Calculated properties

cubic Ge(100) covered by monoclinic NdS₂(100) by r2SCAN+rVV10 -> shortest film–substrate distance 2.44 Å, interfacial dipole shift -0.0204 eV
orthorhombic GeS(001) on orthorhombic MgSiN₂(010) by r2SCAN+rVV10 with HSE06 band edges -> valence band offset ΔE_v (positive if lower in the substrate) 1.66 eV, conduction band offset ΔE_c (positive if lower in the substrate) -2.24 eV
I41/amd ZrSiO4(100) on Pbcn MgTe2O5(110) by r2SCAN+rVV10 -> work of separation W_sep 1.01 J/m^2, shortest film–substrate distance 2.04 Å, interfacial dipole shift 0.609 eV
Y₄GaN₃(10-12) slab (P6₃/mmc) by r2SCAN meta-GGA -> work function Φ 2.84 eV
tetragonal CuGaSe₂(110) covered by hexagonal Ta₂AlC(0001) by r2SCAN+rVV10 (remark: this method failed a lab check: work of separation) -> work of separation W_sep 2.69 J/m^2
R-3 Mo3Te4(11-20) on Cmcm InI(010) by r2SCAN+rVV10 with HSE06 band edges (remark: this method failed a lab check: a barrier's change between two metals on one substrate) -> electron Schottky barrier 1.40 eV, hole Schottky barrier 0.0130 eV
hexagonal WB₂(0001) covered by tetragonal Sn(101) by r2SCAN+rVV10 -> work of separation W_sep 3.13 J/m^2, shortest film–substrate distance 2.83 Å, work function of the film minus that of the substrate -0.773 eV
I4/mmm TiAl3(001) on Pm-3m ZrIr3(100) by r2SCAN+rVV10 -> work of separation W_sep 7.02 J/m^2, shortest film–substrate distance 2.61 Å, work function of the film minus that of the substrate -0.886 eV